First-principles data

compound, symmetry, system, functional, remark, result
ThCr2Si2-type BaPd2As2, "I4/mmm, tetragonal", -, r2SCAN, -, DOS within ~0.2 eV of EF 0.447 states/eV per atom
Ga1 Zr2 (100) surface, "I4/mcm, tetragonal", 9.9 Å thick film, PBEsol, -, DOS within ~0.2 eV of EF 1.018 states/eV per atom
tetragonal scheelite bismuth vanadate, -, "substitutional chlorine on the oxygen site, x_Cl = 12.5%", PBEsol, -, total magnetic moment per cell 1 μB
PbSnS2, R-3m, "(10-10) surface, 5.9 Å film", LAK, -, E_vac − E_VBM 4.47 eV
IrCo2Al, Immm, "(010) surface, 8.2 Å film", PW91, -, total magnetic moment per atom 0.82 μB/atom
Hf2 N6 Ti1 W1 Zr2, "C2, monoclinic", -, vdW-DF-cx, -, ΔHf -1.87 eV per atom
rock-salt HfN, Fm-3m, "(001) surface, 4.5 Å film", PBEsol, -, surface energy σ 1.77 J/m^2
Br3 Cl5 Hf1 Zr1, "P1, triclinic", -, optB88-vdW, -, calculated VBM–CBM gap 2.94 eV
Hg4 Se3 Te3 Zn2, "Pm, monoclinic", -, Stillinger-Weber (force field), -, mean atomic volume 28.9 Å³ per atom
C1 Ge1 Si2 (11-20) surface, "P3m1, trigonal", 10.3 Å thick film, SCAN, -, DOS within ~0.2 eV of EF 0.155 states/eV per atom
H4 Ti1 Zr1, "C2/m, monoclinic", "neutral titanium vacancy, 24 atoms per supercell", r2SCAN, "doubtful: the average over energy may be far from the value at the Fermi level itself, and can even change the other way", DOS within ~0.4 eV of EF 0.278 states/eV per atom
rutile tin dioxide (001) surface, "P4_2/mnm, tetragonal", 6.4 Å thick film, LDA, -, surface energy σ 2.05 J/m^2